First-principles data

Calculations on the (001) CdZnSbAs surface in Pca2<sub>1</sub>, No. 29 with r2SCAN yield a surface energy of 0.4 J/m^2. With r2SCAN+rVV10, we obtain for Rb<sub>2</sub>PrInCl<sub>6</sub> in P2<sub>1</sub>/c, No. 14 an atomic volume of 33 Å3/atom. With r2SCAN+rVV10, we obtain for Pt5AgP in P4/mmm a magnetic moment of 0.0 μB per atom. Calculations on IrSn in P6/mmm, No. 191 with r2SCAN yield a bulk elastic modulus of 175 GPa.